DFT results

revPBE run on Ta3Se5S, atomically thin sheet (remark: doubtful: it includes the strain energy of another functional's geometry) finished: mixing enthalpy ΔH_mix with respect to TaS2 and TaSe2 in the same 2D structure = -1.500 meV/atom